Q: What does DFT-HSE06 give for Li8P2S (Immm)?
A: The calculated energy band gap is 2.07 eV.

Q: What does DFT-r2SCAN give for Zn12La (I4/mmm)?
A: The plasma frequency is 5.46 eV, the rms Fermi velocity ⟨v_F²⟩^(1/2) is 9.49 ×10⁵ m/s, the ρλ is 16.7 ×10⁻¹⁶ Ω m², the lowest plasma frequency ω_p is 4.79 eV, the largest principal value of ω_p is 6.61 eV and the product of resistivity and electron mean free path along the most favourable axis is 11.6 ×10⁻¹⁶ Ω m².